Calculated properties

* cubic CaIrP (space group P2$_{1}$3, no. 198), Co substitutional on Ir (CoIr), 1 in 8: DFT-LDA substitution energy 0.37 eV
* (100) tetragonal SrLa$_{2}$Sn$_{2}$ surface (space group P4/mbm, no. 127), 9.0 Å film: DFT-LDA (remark: doubtful: it includes the strain energy of another functional's geometry) surface energy 0.92 J/m2
* monoclinic PdP$_{2}$S$_{6}$ (space group C2, no. 5), 2D sheet, 2 layers: r²SCAN ionization energy 6.37 eV
* Mg2Th (space group Fd-3m), neutral B interstitial, 24-atom cell, Mg-rich: r²SCAN formation energy 1.05 eV
* (110) zinc-blende BP surface, 4.8 Å film: DFT-LDA (remark: doubtful: it includes the strain energy of another functional's geometry) surface energy 2.37 J/m2
* orthorhombic Hf$_{3}$Ti$_{2}$W (space group Cmmm, no. 65): r²SCAN volume 19.5 Å³/atom
* ferroelectric LiNbO3 (space group R3c), Se substituting for Nb, 1 in 8: HSE substitution energy 9.08 eV
* Ta3Mo13 (space group Pm-3m): HISS (remark: doubtful) density of states within about 0.4 eV of the Fermi level 0.337 states/eV per atom
* (001) tetragonal Pt$_{8}$Sn surface (space group I4/mmm, no. 139), 5.9 Å film: GGA-PBEsol computed band gap 0.00 eV
* monoclinic ZrVO$_{4}$ (space group P2/c, no. 13), neutral missing O atom (Va$_{O}$) (3-fold site), 24-atom cell: GGA-PBEsol density of states within about 0.4 eV of the Fermi level 0.380 states/eV per atom, spin polarisation near the Fermi level 96.03 %, net spin moment of the cell 6 μB, largest spin moment on one atom 1.326 μB
* cubic BaPdSi (space group P2$_{1}$3, no. 198): MS-B86bl density of states within about 0.4 eV of the Fermi level 0.322 states/eV per atom
* (0001) hexagonal Co surface (space group P6/mmm, no. 191), 4.0 Å film: PBEsol+SOC work function 4.96 eV; vs measured: Co (P63/mmc): work function 5.2 eV (single crystal, (0001) face, angle-resolved photoemission)
* Mg2IrZn2 (space group C2/c), (001) surface, 6.6 Å film: GGA-PBEsol work function 3.64 eV
* monoclinic Cd$_{4}$SeTe$_{3}$ (space group Pc, no. 7): DD-r2SCANH computed widest gap near the Fermi level 1.745 eV, computed gap between filled and empty levels 1.745 eV
* (100) tetragonal Ba$_{2}$As surface (space group I4/mmm, no. 139), 12.3 Å film: GGA-PBEsol work function 2.34 eV
* orthorhombic CaRuO$_{3}$ (space group Pnma, no. 62): HSEsol density of states within about 0.4 eV of the Fermi level 0.127 states/eV per atom, spin polarisation near the Fermi level -98.82 %, largest spin moment on one atom 1.306 μB